[TASK] Cl_i near the a-SiO2/a-InGaZnO4 interface, 0.1 Å into the amorphous InGaZnO4 from interface 2, bonded to 1 O at charge +1, bonded to 1 In + 1 Si at charge -1 (remark: one site in one model; shallow levels aren't counted): most stable defect charge state with the Fermi energy at the amorphous InGaZnO4 valence-band edge = 1 e, stable defect charge for the Fermi level at the bottom of the conduction band of amorphous InGaZnO4 = -1 e